DFT results

| Compound | Space group | System | Functional | Remark | ¹⁷⁷Hf Fermi contact hyperfine interaction [MHz] | ¹⁷⁷Hf dipolar HFC A_dip (A∥ = A_iso + 2A_dip) [MHz] |
|---|---|---|---|---|---|---|
| monoclinic HfO2 | No. 14 | interstitial Ni, charge -1, spin 1/2, about C1 symmetry, nucleus: Hf with 7 O at 2.04 to 2.29 Å, 4.24 Å from the atom with the most spin | PBEsol on HSE06 geometries | hardly checked against measurements for such a metal; this charge is never the stable one; the orbital term is left out, and may be large; the isotropic part lacks core polarization | 52.2 | 1.28 |